Formula & Space group & Case & Functional & Remark & Result \\
\hline
niobium phosphide (NbP) & I4₁md, #109 & free-standing (112) nanofilm (thickness 1.09 nm), 10 atomic planes, asymmetric terminations, Nb-terminated upper surface with an ordered array of 3.4 F adatoms per nm², 300 K, current parallel to [11-1] & DFT (r2SCAN) & not checked against measurements; magnetic here, unlike the bulk, perhaps spuriously; functionals differ widely on its moments & ballistic electrical conductance per unit transverse length 1.91 G₀/nm; ballistic conductance per unit cross-sectional area 0.135 ×10¹⁵ S/m²; ballistic conductance per unit area relative to bulk 3.83; bulk-normalized conductivity (CRTA, same τ as bulk) 2.12; ratio of majority-spin to total ballistic conductance 61 %; ballistic conductance relative to the clean film along the same crystal direction 0.641 \\
cubic indium phosphide & F-43m, #216 & oxygen incorporated on the phosphorus sublattice neighboring magnesium incorporated on the indium sublattice (OP–MgIn), ground-state configuration in each charge state & DFT (r2SCAN) & - & relaxation volume in charge state 0 -26.7 Å3; dE_f/dε for biaxial strain in the (001) plane, tension positive, q = 0 103 meV/%; dE_f/dε for uniaxial stress ∥ [110] (ε > 0 in tension, q = 0, min. over orientations) 51 meV/%; strain derivative of the defect formation energy for uniaxial stress along [110] (tensile strain positive), charge state 0, maximum over defect orientations 52 meV/% \\
rutile GeO2 & P42/mnm & N on O's site, net spin 0 μB at charge +3 and 1 μB at charge +2 & DD-r2SCAN & it has rearranged away from the named sites; one charge is never the lowest (negative U); the same atoms are lower as another defect; a lower electronic state was found; one vibration describes it poorly; from an extrapolated curve; such values missed their lab check & Huang–Rhys factor S for relaxation in charge state +2 from the geometry of charge state +3 120 \\
α-alumina & - & copper incorporated on the aluminum sublattice (CuAl), total magnetic moment 2 μB for q = 0 and 1 μB for q = -1 & HISS & such values missed their lab check & Franck–Condon energy E_FC in final charge state 0, from the ground-state geometry of initial charge state -1 1.22 eV; Huang–Rhys factor S for relaxation in charge state 0 from the geometry of charge state -1 18; effective phonon frequency ħΩ for charge state 0 in the 0/-1 configuration coordinate diagram 58 meV; Franck–Condon energy E_FC in final charge state -1, from the ground-state geometry of initial charge state 0 1.26 eV; Huang–Rhys factor S for relaxation in charge state -1 from the geometry of charge state 0 19; effective phonon frequency ħΩ for charge state -1 in the 0/-1 configuration coordinate diagram 57 meV \\
m-hafnium oxide & - & zirconium incorporated on the hafnium sublattice neighboring titanium incorporated on the hafnium sublattice (ZrHf–TiHf), charge -1, spin 1/2, about C1 symmetry, nucleus: Hf with 7 O at 2.05 to 2.25 Å, 3.41 Å from the atom with the most spin & hybrid DFT (HSE06) & hardly checked against measurements for such a metal; the isotropic part lacks core polarization & hafnium-177 hyperfine interaction tensor eigenvalue closest to zero 6.92 MHz; ¹⁷⁷Hf HFC principal value A_ii (second largest in magnitude) 7.24 MHz; ¹⁷⁷Hf HFC principal value A_ii (greatest in magnitude) 7.62 MHz \\
a 2-atom Ru cluster on Si(111), with one CH3 on each top Si atom & - & lowest form found, unreacted with the surface & rev-vdW-DF2 & the same calculation in r2SCAN+rVV10 missed its lab check; an atom lies within the surface; the lowest form lies wholly beneath the top layer; the flat form isn't level & energy per metal atom referenced to the bulk phase of the metal 1.58 eV; binding energy per atom relative to free atoms (positive = bound) 5.58 eV \\
H₂O₂(ads) → 2 OH(ads) on Rh(111) with 11.9 preadsorbed O atoms per nm² & - & A = 1.01 nm² & optB88-vdW//rev-vdW-DF2 & the same calculation in rev-vdW-DF2 missed its lab check on clean surfaces' barriers; any barrier to entering the layer is left out & E_TS relative to the gas-phase reactant -0.35 eV \\
vacant O site near the interface of the ZrO₂/SiO₂ stack on the (001) face of Si & - & 2.3 Å deep in a-SiO₂ beyond interface no. 3 (second interface of SiO₂ with ZrO₂), site bound to 2 Si & HISS & one site in one model; includes a wider rearrangement of the stack; not converged with the cell's size; the same calculation in HSE06 missed its lab check & U_eff (q = +1) -1.91 eV \\
amorphous mixed oxide of indium, gallium and zinc in the atomic proportions 5:1:6 & - & O atom (neighbours In at 2.03 Å (which has 5 O), In at 2.05 Å (5 O), In at 2.24 Å (6 O)), quenched structure 6, no defects, broadening of 1 eV, energy axis shifted so the ZnO peak matches experiment & r2SCAN with a full core hole & not checked against measurements; a learned potential made the glass & O K-edge XANES peak height (absolute cross section, peak 1 of 3) 0.89 Mb; oxygen K-edge photoabsorption cross section at peak 2 of 3 0.80 Mb; O K-edge XANES intensity at the top of peak 3 of 3 (as a cross section) 0.35 Mb \\
SiH3Cl adsorbed on Si-terminated NbSi2(10-12) precovered with 5.2 I per nm² & - & 1.53 nm² cell & rev-vdW-DF2 & this method missed its lab check on clean surfaces; an adsorbed state may be short-lived; it binds differently on the clean surface & change in adsorption energy relative to the clean surface (positive = weaker binding) 0.53 eV \\
the reaction Cu(hfac)(vtms)(g) + 2 Al(CH3)3(g) → CuAl2(s) + vtms(g) + 11/16 CF2CCHCCF(g) + 63/16 CH3F(g) + 2 CO(g) + 13/8 CH4(g) & - & hfac: hexafluoroacetylacetonate, vtms: vinyltrimethylsilane, SiC5H12 & CCSD(T) with measured sublimation enthalpies and rev-vdW-DF2's formation energy of the solid & - & ΔH_rxn(298 K) 4.12 eV \\
amorphous GaZnO_x (Ga/Zn = 2/1) & - & O atom (bonded to 2 Ga and 1 Zn; 3.33 Å from the defect) at interstitial H (charge -1; as a hydroxyl; nearest metals Ga at 2.4 Å, Zn at 2.5 Å, Zn at 2.6 Å, Zn at 2.6 Å and Ga at 2.7 Å) & LAK on r2SCAN geometries & such values missed their lab check; a learned potential made the glass; metals trap two of the electrons; includes a lasting rearrangement of the glass & nuclear quadrupole coupling constant C_Q of ¹⁷O 4.95 MHz \\
interstitial H near the interface of Al2O3 on cation-terminated In0.5Ga0.5As(001) & - & 4.3 Å into the In0.5Ga0.5As from interface 1, the upper cation-terminated (001) face of In0.5Ga0.5As against Al2O3, bonded to 1 As at charge +1, bonded to 1 Ga at charge -1 & hybrid DFT (HSE06) & one site in one model; a metastable level; this method missed its lab check & (0/-1) charge transition level above the VBM of In₀.₅Ga₀.₅As 0.36 eV; E_CBM(In₀.₅Ga₀.₅As) − ε(0/-1) 0.16 eV; (0/-1) charge transition level above the VBM of amorphous Al₂O₃ 2.75 eV; trap level (0/-1) below E_C of a-Al₂O₃ 2.69 eV \\
Si–N bond cleavage by F⁻ in the silicon nitride cluster model Si(OH)₃-NH₂ in aqueous solution & - & 1 M etchant, 6 more waters treated explicitly, associative channel & r2SCAN-D4/SMD//B3LYP-D4 & this method missed its lab check & Gibbs free energy of association of the separated reactants into the reactant complex at 25 °C -0.4 kJ/mol; relative Gibbs energy of TS1 (Si-F formation, 25 °C, separated reactants taken as zero) 28.2 kJ/mol; free energy of the adduct intermediate relative to the isolated reactants at 25 °C -5.4 kJ/mol; relative free energy of TS2 at 25 °C (Si-N cleavage, separated reactants taken as zero) -2.4 kJ/mol; Gibbs energy ΔG of the post-reactive complex relative to the reactants at infinite separation (25 °C) -42.7 kJ/mol \\
zincite (zinc oxide) & - & vacant oxygen site neighboring indium incorporated on the zinc sublattice (VO–InZn), ground-state configuration in each charge state & DFT (r2SCAN) & the pair may not be bound; its two charges lie on unlike sites or axes; one charge would lose its carrier to a band; not checked against measurements & transition level ε(3+/+) measured from the VBM -0.18 eV; rate of change with pressure of E_T − E_V for the (+3/+1) level -74 meV/GPa; rate of change with pressure of E_C − E_T for the (+3/+1) level 84 meV/GPa \\
O-vacancy complex with 2 N in place of 2 neighboring O, near the interface between amorphous ZrO₂ and the amorphous Al₂O₃ beneath it & - & 0.1 angstroms inside the Al₂O₃ (amorphous) from interface 1 & hybrid DFT (HSE06) & one site in one model; the defect moves or rebonds away from this site & spin-only total magnetic moment of the supercell, charge state 0 0.00 μB \\
Al(CH3)2 adsorbed on Al/Ni-terminated NiAl(110) precovered with 22.4 Ni per nm² & - & 0.94 nm² cell & rev-vdW-DF2 & this method missed its lab check on clean surfaces; an adsorbed state may be short-lived & formation energy with Al(s), CH₄(g) and H₂(g) as reference states -0.60 eV; change in adsorption energy relative to the clean surface (positive = weaker binding) -0.82 eV \\
reaction HfCpCl3* → HfCl3* + (Cp)* on Hf/N-terminated HfN(100) & - & - & rev-vdW-DF2 & DFT didn't follow the whole path & d_TS(Hf-C), breaking bond 2.35 Å; rigid-slab imaginary frequency at the first-order saddle point, given as a positive number 52 cm⁻¹; net QTAIM charge on the adsorbate in the transition state -1.01 e; ZPVE correction to the forward barrier height -0.07 eV \\
unsupported 6-cation-layer Hf₀.₅Zr₀.₅O₂ (001) slab cleaved from the antipolar Pbca phase & - & 10.0 × 5.2 × 5.1 Å cell setting, Hf/Zr ordered in alternate layers, substitutional NH on 2 O site(s) per 53 Å² of each surface & PBEsol on r2SCAN+rVV10 geometries & not checked against measurements; sensitive to the arrangement of H & absolute vacuum-level difference between the two surfaces 0.00 eV \\
wurtzite GaN & P63mc & Hg on Ga's site, charge 0, spin 1/2, about Cs symmetry, nucleus: Ga with 4 N at 1.94 to 1.95 Å, 1.95 Å from the atom with the most spin & hybrid DFT (HSE06) & the isotropic part lacks core polarization & gallium-69 hyperfine parameter along the principal axis of weakest coupling -75.5 MHz; ⁶⁹Ga A-tensor eigenvalue of intermediate magnitude -80.7 MHz; ⁶⁹Ga A-tensor eigenvalue of largest magnitude -82.7 MHz \\
adsorbate-free Cu(111) & - & O atom (in C10H14CuO4; bonded to C, and to Cu of the surface; one of 2 alike) of the adsorbed product of the step Cu(acac)2 → Cu(acac)* + acac*, surface coverage 1.14 nm⁻² & RPBE ΔSCF on r2SCAN+rVV10 geometries & its lab check passed, but had no case like this; the product may have lower forms & O 1s core-level binding energy relative to E_F (calibrated against one experimental peak) 530.82 eV \\
4H-silicon carbide & P6₃mc, #186 & vacant carbon site neighboring phosphorus incorporated on the silicon sublattice (VC–PSi), quasi-cubic (k) C and Si sites, total magnetic moment 1 μ_B for q = +2 and 0 μ_B for q = +1, metastable configuration for q = +1 & HISS & - & ΔQ in the one-dimensional configuration coordinate diagram (+2/+1) 1.22 amu^½ Å; peak atomic displacement for the +2/+1 charge-state pair 0.11 Å \\
SiI2OCH(CH3)2 adsorbed on Si/Ti-terminated C54-TiSi2(131) (axes a < b < c) & - & - & r2SCAN+rVV10//rev-vdW-DF2 & the same calculation in rev-vdW-DF2 missed its lab check; some starts fell apart, so it may be short-lived & formation energy with gas-phase CH₄, H₂O, SiH₄, HI and H₂ molecules as reference -2.70 eV \\
diamond-cubic germanium & Fd-3m, #227 & oxygen interstitial defect neighboring a substitutional sulfur dopant (Oᵢ–S_Ge), at the measured lattice, charge +1, Cs symmetry, local vibrational mode: the highest of 3, an asymmetric Ge-O-Ge stretch & DFT (r2SCAN) & the cell may be too small & KE(defect O)/KE(mode) 0.91; mode KE fraction on one Ge (1.76 Å from defect O) 0.06; mode KE fraction on one Ge (1.80 Å from defect O) 0.03; angular deviation from ⟨111⟩ of the motion of the oxygen atom in the defect 4 ° \\